DFT results

Crystal & Space group & Functional & Remark & Negative of the reaction energy with ice [eV per molecule] \\
\hline
FeUB$_4$ & Cmmm, orthorhombic & DFT (r2SCAN) & - & 2.19 \\
USiS & P4/nmm, tetragonal & DFT (r2SCAN) & the crystal is unstable & 3.82 \\
RuUB$_4$ & Cmmm, orthorhombic & DFT (r2SCAN) & - & 1.63 \\
UCuNS & P4/nmm, tetragonal & DFT (r2SCAN) & the crystal is unstable & 1.33 \\
U$_3$As$_2$N$_3$ & P3m1, trigonal & DFT (r2SCAN) & the crystal is unstable & 1.33 \\